Simulation summary

We ran r²SCAN on orthorhombic K$_{2}$SO$_{4}$ (Pnma, #62) and found that its formation energy is -2.0 eV per atom. As measured, it has a formation enthalpy of -1437.8 kJ/mol (arcanite, 298 K).
When hexagonal Zr$_{5}$CuSb$_{3}$ (P6$_{3}$/mcm, #193) is calculated with r2SCAN+rVV10, the net magnetic moment is 0.0 μB per atom.
We ran HSE06, as a correction to r2SCAN+rVV10 on a (110)-oriented surface of chalcopyrite CdSnSb$_{2}$ and found that its ionisation energy by HSE06 is 4.73 eV and its electron affinity by HSE06 at the most stable face is 4.32 eV.
When tetragonal AgSbN$_{2}$ (I$\bar{4}$2d, #122) is calculated with r²SCAN, the shear modulus is 28 GPa and the Young's modulus is 79 GPa.
When the (110) surface of Ba2SrWO6 (C2/m) is calculated with r²SCAN (remark: on (110), with the saddle 0.09 eV below the gas), the barrier to splitting gaseous H2 in r2SCAN is 0 eV.
When orthorhombic HfTiTc (Imma, #74) is calculated with r²SCAN, the volume is 17 Å³ per atom.
When tetragonal CuGa$_{3}$As$_{2}$Te$_{2}$ (P$\bar{4}$m2, #115) is calculated with r2SCAN+rVV10, the formation energy is -0.4 eV per atom.
When a (103)-oriented surface of orthorhombic Y$_{2}$AsO (Pmmn, #59) is calculated with r2SCAN+rVV10, the surface energy is 1.3 J/m².
We ran HSE06 on tetragonal Cd$_{4}$BeTe$_{5}$ (I$\bar{4}$m2, #119) and found that its theoretical least direct gap is 1.83 eV and its theoretical band gap with spin-orbit coupling is 1.53 eV.
When Fe5Ni (Cmmm) is calculated with r2SCAN+rVV10, the volume is 12 Å³ per atom.
When a (210)-oriented surface of tetragonal HfNbN$_{2}$ (P4/mmm, #123) is calculated with r²SCAN, the surface energy is 1.9 J/m².
We ran r²SCAN on trigonal Mg$_{2}$VO$_{3}$ (P$\bar{3}$m1, #164) and found that its energy of a vacancy of O in a face is 5.69 eV.
We ran r²SCAN on monoclinic Ca$_{2}$Mn$_{2}$As$_{2}$O (C2/m, #12) and found that its largest atomic moment is 3.46 μB, its magnetisation is 0.00 T and its lead of parallel spins over the best other order is -394 meV per magnetic atom.
We ran r2SCAN+rVV10 on monoclinic SiBr$_{2}$Cl$_{2}$ (C2/c, #15) and found that its net magnetic moment is 0.0 μB per atom.
We ran PBEsol on Sc32SiSb31 (Im-3m) and found that its theoretical band gap is 0.0 eV.
We ran r2SCAN+rVV10 on Na2Gd2Sb2Se9 (C2/m) and found that its shear modulus is 20 GPa and its Young's modulus is 49 GPa.
We ran r²SCAN on monoclinic K$_{2}$U$_{2}$O$_{7}$ (P2$_{1}$/c, #14) and found that its bulk modulus is 65 GPa.
We ran PBEsol on cubic Y$_{15}$CrAu$_{16}$ (Fm$\bar{3}$m, #225) and found that its bulk modulus is 96 GPa.
When a (100)-oriented surface of orthorhombic AgTe$_{5}$ (Cmcm, #63) is calculated with r2SCAN+rVV10, the surface energy is 0.4 J/m².
When a (100)-oriented surface of orthorhombic Ta$_{2}$NbRh$_{3}$ (Pmma, #51) is calculated with r²SCAN, the work function is 4.5 eV.
We ran r²SCAN on Ba3IrIn (P21/c) and found that its shear modulus is 8 GPa and its Young's modulus is 19 GPa.
We ran r²SCAN on tetragonal TiBi$_{2}$ (I4/mcm, #140) and found that its density is 10.55 g/cm³, its energy above competing phases is -2 meV/atom, its cohesive energy is 3.25 eV/atom and its states at Fermi level is 0.31 per eV per atom.
When orthorhombic Ni$_{7}$Ge$_{4}$ (Imm2, #44) is calculated with r²SCAN, the mean energy of a set of vacancies is 0.10 eV.
We ran r2SCAN+U+rVV10 on triclinic Ba$_{16}$BeMn$_{7}$I$_{48}$ (P$\bar{1}$, #2) (remark: the magnetic order is undecided) and found that its largest atomic moment is 4.61 μB, its magnetisation is 0.02 T and its lead of parallel spins over the best other order is -1 meV per magnetic atom.
When NaCl-type LaS is calculated with PBEsol, the density is 5.81 g/cm³, the energy above competing phases is -149 meV/atom and the states at Fermi level is 0.59 per eV per atom. Experiment gives it a density of 5.61 g/cm³ (x-ray).
When orthorhombic ScGe (Pnma, #62) is calculated with r²SCAN, the mean energy of a set of vacancies is 1.77 eV.
When LaY3Sc4O12 (Pm) is calculated with a search for surface states (r2SCAN), the theoretical reach of empty surface states into the gap is 0.14 eV, the theoretical reach of filled surface states into the gap is 0.48 eV and the theoretical part of the gap that surface states fill is 0.61 eV.
When a (211)-oriented surface of CsCl-type ScRh is calculated with r2SCAN+rVV10, the work function is 3.5 eV.
When hydrogen at an interstitial site in hexagonal MgTa$_{2}$N$_{3}$ (P6$_{3}$/mcm, #193) is calculated with the study of a defect (r2SCAN, against HSE06's band edges), the defect's formation energy in mid-gap, under the growth that favours it is 1.85 eV.
When a (100)-oriented surface of monoclinic SrBi$_{2}$O$_{4}$ (C2/m, #12) is calculated with HSE06, as a correction to r2SCAN+rVV10, the ionisation energy by HSE06 at the most stable face is 5.23 eV and the electron affinity by HSE06 is 1.51 eV.
When a (131)-oriented surface of orthorhombic ScNbB$_{3}$ (Cmcm, #63) is calculated with r²SCAN, the work function is 4.0 eV.
When NaCo3O6 (C2) is calculated with r2SCAN+U, the bulk modulus is 76 GPa.